Calculations on the neutral Pd_{Sb} defect in trigonal Pd₂SbTe₃ (space group P-3, #147) (vs. pure elements, 36 atoms/cell) with HSE06 hybrid DFT (remark: doubtful: it includes the strain energy of another functional's geometry) yield a defect formation energy of 0.07 eV.

Calculations on a neutral Cu-on-As antisite in CuIn3As2Se2 (space group P-4m2) (32-atom cell, from the pure elements) with HSE06 hybrid DFT (remark: doubtful: it includes the strain energy of another functional's geometry) yield a defect formation energy of 3.12 eV.